Simulation summary

Formula	Space group	Method	a-axis length [Å]	Unit-cell edge length c [Å]
trigonal Co2NiSi6	P-3m1	DFT-LDA	3.754	9.145